crystal; symmetry; case; theory; remark; result
monoclinic Si₃C₂Ge; C2; neutral vacancy on the Si sublattice (V_Si) (next to 3 C and 1 Ge), 36 atoms per supercell, pure elements as reference; DFT (PBE); doubtful; E_f 0.7 eV
monoclinic Nb₃Al₈; C2/m; -; DFT (PBE); -; wavenumber of the lowest-lying optical phonon at the Brillouin zone centre (negative if imaginary) 121.6 cm-1